Compound  Space group  experiment  Method  Result
pyrochlore Lu2Ti2O7  -  density = 7290 kg/m³, or 7.29 g/cm³  r2SCAN meta-GGA  theoretical density 7.41 g/cc; signed distance to the hull of all other phases (positive above) 19 meV per atom; atomisation energy per atom 7.04 eV per atom
hexagonal V12Al3C8  No. 193  -  r2SCAN meta-GGA  theoretical density 5.28 g/cc; signed distance to the hull of all other phases (positive above) -12 meV per atom; atomisation energy per atom 6.19 eV per atom; density of states at the Fermi energy 0.45 per eV per atom
orthorhombic Y3Rh  No. 62  -  r2SCAN meta-GGA  theoretical density 5.63 g/cc; signed distance to the hull of all other phases (positive above) -7 meV per atom; atomisation energy per atom 4.97 eV per atom; density of states at the Fermi energy 0.91 per eV per atom
GdRhZn4  F-43m  -  r2SCAN+rVV10  theoretical density 9.35 g/cc; signed distance to the hull of all other phases (positive above) -31 meV per atom; atomisation energy per atom 3.28 eV per atom
monoclinic K2Cu9CdV6O26  No. 6  -  r2SCAN+U  theoretical density 4.57 g/cc; signed distance to the hull of all other phases (positive above) 6 meV per atom
tetragonal LiInO2  No. 129  -  r2SCAN meta-GGA  theoretical density 5.61 g/cc; atomisation energy per atom 4.24 eV per atom
SrCeN2  R-3m  -  r2SCAN meta-GGA  theoretical density 6.19 g/cc; signed distance to the hull of all other phases (positive above) -115 meV per atom; atomisation energy per atom 5.24 eV per atom
In3Se  R-3m  -  r2SCAN+rVV10  theoretical density 6.73 g/cc; signed distance to the hull of all other phases (positive above) 50 meV per atom; atomisation energy per atom 2.94 eV per atom; density of states at the Fermi energy 0.35 per eV per atom